First-principles data

r2SCAN on r2SCAN+rVV10 geometries run on bare Ir(111) slab, O atom (bonded to S, and to Ir of the surface) of intact adsorbed SO2, surface concentration Γ = 0.98 nm⁻² finished: Q_Bader of O (ground state) = -1.13 e, O Bader charge (core-hole state, incl. hole charge) = -0.75 e, increase in the adsorbate's Bader electron population with the core hole (an overestimate of the charge transfer) = 0.78
r2SCAN+rVV10 run on zinc blende AlN with Zn on 12.5% of the cation sites and Hf on 12.5% of the cation sites, stress-free, one quasi-random Al36Zn6Hf6N48 cell finished: cell volume normalised by the number of cation sites = 22.21 Å3
HSE06 on r2SCAN geometries run on amorphous In-Zn mixed oxide with a molar In-to-Zn ratio of 1:3, Zn atom (neighbours O at 1.93, 1.98 and 2.00 Å; H at 1.69 Å; nearest metal Zn at 2.79 Å; 1.69 Å from the defect) at an O vacancy holding two H (charge +2; as one H on metal and a hydroxyl; the missing O was bonded to 1 In and 3 Zn; nearest metals Zn at 1.9 Å, Zn at 1.9 Å, In at 2.4 Å, Zn at 2.5 Å and Zn at 3.0 Å) (remark: such values missed their lab check; a learned potential made the glass; the sign means little, as η is near 1) finished: ⁶⁷Zn NQCC (C_Q) = -11.6 MHz, electric field gradient asymmetry parameter = 0.89
r2SCAN ΔSCF on HSE06 geometries run on non-crystalline Al₂O₃ layer over a non-crystalline InGa₃Zn₂O₈ underlayer, O atom (bonded to 1 H at 0.98 Å, 1 Ga at 1.99 Å, 1 Zn at 2.17 Å and 1 In at 2.44 Å; bonded to the added H; 4.0 Å into the amorphous InGa3Zn2O8 from the interface) at Hf on Ga's site with added H (charge +2; 2.5 Å into the amorphous InGa3Zn2O8 from the interface) in a stack (remark: atoms' shifts narrowly missed their lab check; one small model of the interface; includes a wider rearrangement of the stack) finished: E_B − ⟨E_B⟩ for O 1s (average taken inside the amorphous InGa₃Zn₂O₈ without the defect) = 1.79 eV
harmonic transition-state theory on RPBE//rev-vdW-DF2 run on splitting of CH₃N(CH)CH* into CH₃NCH* + CH* on the mixed aluminum/iridium-terminated IrAl(110) surface finished: log10(k_f/s⁻¹) at 200 °C = -3.5, log10(k_f/s⁻¹) at 300 °C = -0.6, log10(k_f/s⁻¹) at 400 °C = 1.4, log10(k_rev/s⁻¹) at 300 °C, per site at unit coverages = 2.3
r2SCAN+rVV10 run on tetragonal (P42/nmc) HfO2 with Al on 12.5% of the cation sites and compensating vacancies on 3.12% of the O sites, with the dopants clustered on neighbouring sites, stress-free, Hf28Al4O62 cell (remark: the tetragonal cell is distorted, and is tetragonal only on average) finished: mean q_B(Al) = 2.58 e, mean q_B(Hf) = 2.73 e, mean q_B(O) = -1.40 e
rev-vdW-DF2 with spin-orbit coupling run on AbA-BcB-stacked bilayer of Janus MoSSe (S-Mo-Se, bottom to top) on MoSe₂, stacking order: bottom → top, anions: uppercase, in-plane lattices: strained to match (remark: not checked against measurements) finished: valence-band maximum (VBM) at Γ vs. vacuum above the slab = -4.803 eV, share of the VBM partial charge density in layer 1 from the bottom = 52 %, share of the VBM partial charge density in layer 2 from the bottom = 48 %, vacuum-aligned CBM at K (top-side vacuum reference) = -4.009 eV, proportion of the conduction-band-edge state localised in layer 1 from the bottom = 0.00 %, proportion of the conduction-band-edge state localised in layer 2 from the bottom = 100 %
r2SCAN+rVV10 run on one Ir atom on free-standing monolayer GaS with one S vacancy in the upper face, where it lands from below finished: atoms-in-molecules (AIM) charge on Ir = 0.12 e, atomic moment of iridium by Hirshfeld analysis = 0.79 μ_B, total spin magnetic moment = 1 μ_B, shortest iridium–sulfur distance = 2.32 Å
G0W0@r2SCAN + r2SCAN relaxation energies run on HfO2 [Pca21], Ce on Hf's site (remark: less sure for a partly filled d or f shell; the host's gap may be too narrow; not converged with the cell's size; not checked against measurements) finished: acceptor ionization energy (0/-) = 3.49 eV
PBEsol run on 2 ML of pseudomorphic Rh on Ru(0001) (remark: the added element's arrangement is assumed) finished: ε_d − E_F of surface-layer Rh = -1.79 eV
r2SCAN+rVV10 run on regular In-O bond near the a-SiO₂/a-InGaZnO₄ interface, 1.8 Å into the amorphous InGaZnO4 from interface 1, total charge 0, reaction: among the atoms of In-O + HF, a step that breaks In-O, In-O, Zn-O, Zn-F, Zn-O and O-H and forms In-O, In-F, Zn-O, Zn-O and O-H (remark: one path at one site in one model; may include a change elsewhere in the stack; not checked against measurements) finished: ΔE = E_final − E_initial = -0.04 eV
rev-vdW-DF2 with HSE06 band edges run on alpha-AlF₃, oxygen at an interstitial site (Oᵢ), Δμ_i = 0 for all elements, relative to the elemental phases (remark: a lower state may be missing; not checked against measurements) finished: defect formation enthalpy with the Fermi energy at midgap = 2.88 eV, favored charge state for the Fermi level at the gap center = 0.00 e
ωB97M-V//ωB97X-D3(BJ) run on removal of one neutral iodine atom from gaseous CClBrI₂⁻ to leave CClBrI⁻ (remark: not checked against measurements) finished: reaction energy for dissociation at 0 K = 1.16 eV
DD-r2SCAN run on rock-salt MgO, sulfur-for-oxygen substitution (S_O), spin-polarized, total moment 1 μB at charge state +1 and 0 μB at charge state 0 finished: generalized coordinate change ΔQ, charge states +1/0 = 1.32 amu^½ Å, maximum ionic displacement between the +1 and 0 charge states = 0.13 Å
r2SCAN+rVV10 run on TiN(111) terminated by a full O overlayer where the next N plane would sit, with one H per three O, reaction O-H* + Hf(NO3)4 → O-Hf(NO3)3* + HNO3, lateral cell area: 0.93 nm² finished: Bader charge on the reacting H atom in the transition state = 0.65 e, Bader charge on the reacting Hf atom in the transition state = 2.71 e
r2SCAN-D4/SMD//B3LYP-D4 run on the aqueous cleavage of the Si-C bond of SiF3-CH3 (a cluster model of a low-k organosilicate) by HF2⁻, no further explicit waters, etchant at 1 mol/L, associative path (remark: this method missed its lab check; no saddle was found, so a constrained structure stands in for it; in ωB97M-V/SMD it lies below a neighboring minimum, so is no barrier from that side; with so few waters the separated reactants lie too high, so the etchant seems too reactive) finished: G_rel of the 1st TS (forming Si–F bond, 25 °C, zero at separated reactants) = 21.7 kJ mol⁻¹